DFT results

1. AgSn$_4$ (space group I4/mmm): r2SCAN lowest Γ-point phonon frequency excluding acoustic modes (imaginary reported as negative) -34.94 cm-1
2. Ti$_2$RuPtGa$_2$ (space group P-6m2): HSE06 theoretical electronic band gap 0.0 eV